Calculated properties

DFT (PBEsol) run on CaTa₂O₆ in P4/mmm (remark: doubtful: two programs disagree under PBEsol) finished: lowest ω_opt(Γ) (< 0 if imaginary) = -55.40 cm-1
HSE06 hybrid DFT run on HfZnIn₂ in P4/mmm finished: formation energy per atom = -0.19 eV atom⁻¹